DFT results

PBEsol gives TiNbAl₄ in F4̄3m, no. 216 an E_form of -0.31 eV per atom. HSE06 gives MoPd in Pmma, no. 51 (remark: doubtful: it includes the strain energy of another functional's geometry) an E_form of 0.00 eV per atom. HSE06 predicts that LaRuC₂ in Amm2, no. 38 (remark: doubtful: it includes the strain energy of another functional's geometry) has an E_form of -0.24 eV per atom. r2SCAN gives V₃Rh₂Pt in P4/mmm, no. 123 an E_form of -0.47 eV per atom. HSE06+D3(BJ) predicts that WZrMo2S8 in P-6m2 has an E_form of -1.12 eV per atom. PBEsol predicts that Pb2SeS3 in Fmm2 has an E_form of -0.33 eV per atom. optB86b-vdW predicts that MnSnNi₁₀ in C2/m, no. 12 (remark: doubtful: it includes the strain energy of another functional's geometry) has an E_form of -0.07 eV per atom. PET-OMat-S (machine-learned potential) gives PdRh3 in P4/mmm an E_form of 0.04 eV per atom. PBEsol predicts that CoZn₃Te₄ in P4̄2m, no. 111 has an E_form of -0.20 eV per atom. PBEsol gives CdZn₃Se₄ in P4̄m2, no. 115 an E_form of -0.63 eV per atom. HSE06 gives SrCd₂Sn₂ in I4/mmm, no. 139 (remark: doubtful: it includes the strain energy of another functional's geometry) an E_form of -0.34 eV per atom. r2SCAN gives Pb₄Ge₃Sn in R3m, no. 160 an E_form of 0.19 eV per atom. LDA gives MgLaRhSi2 in I-4m2 an E_form of -0.77 eV per atom. HSE06 gives Ba₂CaTa₂O₈ in R3̄m, no. 166 (remark: doubtful: it includes the strain energy of another functional's geometry) an E_form of -2.99 eV per atom. HSE06 predicts that TiRuAl2 in P-6m2 (remark: doubtful: it includes the strain energy of another functional's geometry) has an E_form of -0.47 eV per atom. vdW-DF3-opt1 gives Cs2MgPbCl6 in Fm-3m an E_form of -1.96 eV per atom.